Calculated properties

K₂Ca₃Si₃O₁₀ (space group C2/c, No. 15) by r²SCAN => rms displacement at 298 K (Si, a) 0.066 Å, rms displacement at 298 K (Si, b) 0.068 Å, rms displacement at 298 K (Si, c) 0.067 Å, rms displacement at 298 K (O, a) 0.100 Å, rms displacement at 298 K (O, b) 0.099 Å, rms displacement at 298 K (O, c) 0.099 Å
Sr₂AgCuO₄ (strontium silver copper oxide) (space group P4/mmm, No. 123) by r²SCAN => rms displacement at 298 K (Ag, c) 0.120 Å, rms displacement at 298 K (Ag, perpendicular to c) 0.063 Å, rms displacement at 298 K (Sr, c) 0.076 Å, rms displacement at 298 K (Sr, perpendicular to c) 0.080 Å, rms displacement at 298 K (Cu, c) 0.084 Å, rms displacement at 298 K (Cu, perpendicular to c) 0.062 Å
NaYSiS₄ (space group P2₁, No. 4) by r²SCAN => rms displacement at 298 K (Si, a) 0.091 Å, rms displacement at 298 K (Si, b) 0.104 Å, rms displacement at 298 K (Si, c) 0.109 Å, rms displacement at 298 K (S, a) 0.105 Å, rms displacement at 298 K (S, b) 0.126 Å, rms displacement at 298 K (S, c) 0.116 Å
Mg2B2O5 (space group P-1) by r²SCAN => rms displacement at 298 K (O, a) 0.089 Å, rms displacement at 298 K (O, b) 0.073 Å, rms displacement at 298 K (O, c) 0.073 Å
NbCoP (niobium cobalt phosphide) (space group Pnma, No. 62) by r²SCAN => rms displacement at 298 K (Nb, a) 0.054 Å, rms displacement at 298 K (Nb, b) 0.060 Å, rms displacement at 298 K (Nb, c) 0.053 Å, rms displacement at 298 K (Co, a) 0.060 Å, rms displacement at 298 K (Co, b) 0.059 Å, rms displacement at 298 K (Co, c) 0.063 Å
Ni₂MnGeO₆ (space group R3, No. 146) by r2SCAN+U => rms displacement at 298 K (Ni, c) 0.061 Å, rms displacement at 298 K (Ni, perpendicular to c) 0.058 Å, rms displacement at 298 K (Mn, c) 0.052 Å, rms displacement at 298 K (Mn, perpendicular to c) 0.050 Å, rms displacement at 298 K (Ge, c) 0.055 Å, rms displacement at 298 K (Ge, perpendicular to c) 0.053 Å
Ti₃V₂O₉ (titanium vanadium oxide) (space group C2/c, No. 15) by r2SCAN+U => rms displacement at 298 K (Ti, a) 0.069 Å, rms displacement at 298 K (Ti, b) 0.063 Å, rms displacement at 298 K (Ti, c) 0.069 Å, rms displacement at 298 K (V, a) 0.057 Å, rms displacement at 298 K (V, b) 0.060 Å, rms displacement at 298 K (V, c) 0.061 Å
Er2(SeO3)3 (space group P-1) by r²SCAN => rms displacement at 298 K (Er, a) 0.076 Å, rms displacement at 298 K (Er, b) 0.089 Å, rms displacement at 298 K (Er, c) 0.084 Å, rms displacement at 298 K (Se, a) 0.091 Å, rms displacement at 298 K (Se, b) 0.092 Å, rms displacement at 298 K (Se, c) 0.082 Å
Cu₂ZnGeTe₄ (space group I-4, No. 82) by r2SCAN+rVV10 => rms displacement at 298 K (Cu, c) 0.124 Å, rms displacement at 298 K (Cu, perpendicular to c) 0.125 Å, rms displacement at 298 K (Zn, c) 0.121 Å, rms displacement at 298 K (Zn, perpendicular to c) 0.122 Å, rms displacement at 298 K (Ge, c) 0.099 Å, rms displacement at 298 K (Ge, perpendicular to c) 0.101 Å
K2Mg(SeO3)2 (space group R-3m) by r²SCAN => rms displacement at 298 K (O, c) 0.116 Å, rms displacement at 298 K (O, perpendicular to c) 0.113 Å
TmTaO4 (space group P2/c) by r²SCAN => rms displacement at 298 K (O, a) 0.074 Å, rms displacement at 298 K (O, b) 0.076 Å, rms displacement at 298 K (O, c) 0.077 Å
spiroffite-type Co₂Te₃O₈ by r2SCAN+U => rms displacement at 298 K (Co, a) 0.094 Å, rms displacement at 298 K (Co, b) 0.086 Å, rms displacement at 298 K (Co, c) 0.085 Å, rms displacement at 298 K (Te, a) 0.088 Å, rms displacement at 298 K (Te, b) 0.088 Å, rms displacement at 298 K (Te, c) 0.086 Å
Sr5V3O13 (space group P63/m) by r²SCAN => rms displacement at 298 K (Sr, c) 0.085 Å, rms displacement at 298 K (Sr, perpendicular to c) 0.102 Å, rms displacement at 298 K (V, c) 0.079 Å, rms displacement at 298 K (V, perpendicular to c) 0.080 Å, rms displacement at 298 K (O, c) 0.129 Å, rms displacement at 298 K (O, perpendicular to c) 0.126 Å
YIn(AsO4)2 (space group I-4m2) by r²SCAN => rms displacement at 298 K (Y, c) 0.059 Å, rms displacement at 298 K (Y, perpendicular to c) 0.068 Å, rms displacement at 298 K (In, c) 0.065 Å, rms displacement at 298 K (In, perpendicular to c) 0.075 Å, rms displacement at 298 K (As, c) 0.055 Å, rms displacement at 298 K (As, perpendicular to c) 0.070 Å
CdAl₄O₇ (cadmium aluminum oxide) (space group C2/c, No. 15) by r²SCAN => rms displacement at 298 K (Cd, a) 0.087 Å, rms displacement at 298 K (Cd, b) 0.078 Å, rms displacement at 298 K (Cd, c) 0.079 Å, rms displacement at 298 K (Al, a) 0.072 Å, rms displacement at 298 K (Al, b) 0.070 Å, rms displacement at 298 K (Al, c) 0.070 Å
NaCdVO₄ (sodium cadmium vanadium oxide) (space group Cmcm, No. 63) by r²SCAN => rms displacement at 298 K (V, a) 0.076 Å, rms displacement at 298 K (V, b) 0.078 Å, rms displacement at 298 K (V, c) 0.080 Å, rms displacement at 298 K (O, a) 0.119 Å, rms displacement at 298 K (O, b) 0.109 Å, rms displacement at 298 K (O, c) 0.101 Å